crystal  space group  system  theory  remark  activation energy of diffusion at a fixed vacancy concentration [eV]
CuAl2 (copper dialuminide)  I4/mcm  yttrium diffusion by exchange with a vacancy, substitutional on the Al site, paired with V_Al  optB86b-vdW on r2SCAN geometries  the same calculation in r2SCAN missed its lab check; an upper bound  0.54
TaSi2 (tantalum disilicide)  P6222  hafnium diffusion by exchange with a vacancy, substitutional on the Ta site, paired with V_Ta  r2SCAN  this method missed its lab check; an upper bound  5.71
V2AlC (vanadium aluminum carbide)  P63/mmc  germanium diffusion by exchange with a vacancy, substitutional on the Al site, paired with V_Al  r2SCAN  this method missed its lab check  0.62
OsAl  Pm-3m  zirconium diffusion by exchange with a vacancy, substitutional on the Al site, paired with V_Al  r2SCAN  this method missed its lab check; an upper bound  3.96
TiC (titanium carbide)  Fm-3m  antimony diffusion by exchange with a vacancy, substitutional on the Ti site, paired with V_Ti  RPBE on r2SCAN geometries  the same calculation in r2SCAN missed its lab check; a lower path may be missing  3.31
RuAl (ruthenium aluminide)  Pm-3m  indium diffusion by exchange with a vacancy, substitutional on the Al site, paired with V_Al  PBEsol on r2SCAN geometries  the same calculation in r2SCAN missed its lab check; a structure wasn't relaxed in its final electronic state; an upper bound; the vacancy wasn't relaxed in its final electronic state  3.03
Ti2CN  I41/amd  chromium diffusion by exchange with a vacancy, ordered-alloy cell, substitutional defect at Ti as a complex with a Ti monovacancy  RPBE on r2SCAN geometries  the same calculation in r2SCAN missed its lab check  3.72
TaN (tantalum nitride)  P-6m2  palladium diffusion by exchange with a vacancy, substitutional on the N site, paired with V_N  r2SCAN  this method missed its lab check  3.13
HfC (hafnium carbide)  Fm-3m  cadmium diffusion by exchange with a vacancy, substitutional on the C site, paired with V_C  r2SCAN  this method missed its lab check  3.73
NbB2 (niobium diboride)  P6/mmm  indium diffusion by exchange with a vacancy, substitutional on the Nb site, paired with V_Nb  RPBE on r2SCAN geometries  the same calculation in r2SCAN missed its lab check  5.28
Mo3Si (trimolybdenum silicide)  Pm-3n  gold diffusion by exchange with a vacancy, substitutional on the Mo site, paired with V_Mo  RPBE on r2SCAN geometries  the same calculation in r2SCAN missed its lab check; an upper bound  1.42
ZrB2 (zirconium diboride)  P6/mmm  rhodium diffusion by exchange with a vacancy, substitutional on the Zr site, paired with V_Zr  RPBE on r2SCAN geometries  the same calculation in r2SCAN missed its lab check; may not be converged with the cell's size  4.12
MoC  P-6m2  La migration by the vacancy mechanism, on Mo's site, paired with a vacancy of Mo  r2SCAN  this method missed its lab check  1.62
TiAlN2  I41/amd  bismuth diffusion by exchange with a vacancy, ordered-alloy cell, substitutional defect at N as a complex with a N monovacancy  optB86b-vdW on r2SCAN geometries  the same calculation in r2SCAN missed its lab check  2.32
ZrC (zirconium carbide)  Fm-3m  indium diffusion by exchange with a vacancy, substitutional on the Zr site, paired with V_Zr  r2SCAN  this method missed its lab check; a lower path may be missing  2.66
TiAl3 (titanium trialuminide)  I4/mmm  antimony diffusion by exchange with a vacancy, substitutional on the Al site, paired with V_Al  optB86b-vdW on r2SCAN geometries  the same calculation in r2SCAN missed its lab check; an upper bound  0.48